HSE06 on r2SCAN geometries gives an In atom (neighbours O at 2.17, 2.17, 2.20, 2.20 and 2.20 Å; H at 1.94 Å; nearest metal Zn at 2.99 Å; 1.94 Å from the defect) at an O vacancy holding one H (charge 0; as H on metal; the missing O was bonded to 2 In and 1 Ga; nearest metals Ga at 1.7 Å, In at 2.0 Å, In at 2.4 Å, Ga at 3.3 Å and Zn at 3.4 Å) in amorphous InGaZnO<sub>4</sub> quenched at 3 K/ps (remark: a learned potential made the glass; it may ionize in a larger cell; this form is never the stable one in HSE06) a net s spin on the atom (in its PAW sphere) of 0.018 electrons, a net p spin on the atom (in its PAW sphere) of 0.016 electrons and a net d spin on the atom (in its PAW sphere) of 0.004 electrons.